1. potassium bismuth sulfide (space group P-3m1), (10-10)-oriented surface, slab thickness = 7.0 Å: DFT-r2SCAN surface energy 0.3 J/m²
2. 2H-tantalum disulfide (space group P63/mmc), sulfur-site silicon, on 1 of 16 sublattice sites: DFT-HSE06 density of states within about 0.4 eV of the Fermi level 0.451 states/eV per atom
3. Ag3Sn (space group Imm2), (100) surface, 6.3 Å film: DFT-HSE06 density of states within about 0.2 eV of the Fermi level 0.238 states/eV per atom
4. HfOsP (space group P31m), Se substituting for P (next to 6 Hf and 3 Os), 1 in 9: DFT-r2SCAN lattice constant a 6.392 Å, lattice constant c 3.853 Å, mean distance from the doped site to its 9 nearest neighbours 2.691 Å, change in volume per atom 0.973 %
5. SrMg6La5, thin (001)-oriented layer, ~8 Å slab cut parallel to the {110} planes of the cubic parent structure: DFT-HSE06 (remark: doubtful) density of states within about 0.2 eV of the Fermi level 1.066 states/eV per atom
6. La2Cd2PSbO2 (space group P4mm): DFT-r2SCAN lattice constant a 4.263 Å, lattice constant c 9.470 Å
7. CsKTe3 (space group Cmc21): DFT (LDA) hole mass (harmonic mean over directions) 1.494 m_e
8. Ti5Ta3C4 (space group Cm), neutral tantalum vacancy (site 1 of 3), 24-atom supercell: mBEEF density of states within about 0.4 eV of the Fermi level 0.557 states/eV per atom
9. Mo2AsS2 (space group P21/m), (010)-oriented surface, slab thickness = 7.9 Å: DFT-PBEsol density of states within about 0.2 eV of the Fermi level 0.450 states/eV per atom
10. ordered Si0.5Ge0.125Sn0.375 (space group Cmm2), neutral tin vacancy (next to 2 Si and 2 Sn), 32-atom supercell: HSE03 density of states within about 0.4 eV of the Fermi level 0.184 states/eV per atom
11. pyrite-type lead dioxide, lead-site rhodium, on 1 of 8 sublattice sites: sX-LDA (remark: doubtful: the moment doesn't fit the electron count, so bands are partly filled on this k-mesh) computed gap between filled and empty levels 0.000 eV, net spin moment of the cell 1.25 μB, largest spin moment on one atom 1.014 μB
12. In2GaPSb2 (space group P3m1): MACE-MPA-0 (machine-learned potential) elastic constant C44 19.19 GPa, Poisson's ratio (Hill average) 0.306, Vickers hardness (empirical estimate) 3.315 GPa, longitudinal speed of sound in a polycrystal 3.896 km/s, transverse speed of sound in a polycrystal 2.059 km/s, elastic Debye temperature 218.9 K
13. SrW4O12 (space group Im-3m), neutral interstitial hydrogen atom, relative to the pure elements, supercell of 34 atoms: DFT-r2SCAN (remark: doubtful: the cell's symmetry or starting geometry may have kept it from a lower structure) defect formation energy 3.4 eV
14. Ni8AgCu4Sn3 (space group Pmmm), tin-site cadmium (site 1 of 2), on 1 of 6 sublattice sites: DFT-HSE06 density of states within about 0.4 eV of the Fermi level 0.279 states/eV per atom
15. BaIrO5 (space group P-1), (010) surface, 11.6 Å film: MS-PBEl (remark: doubtful: it includes the strain energy of another functional's geometry) surface energy 0.3 J/m²
16. WVO4 (space group Pbcn), (010)-oriented surface, slab thickness = 5.5 Å: WC (remark: not the ground state) net moment 0.5 μB per atom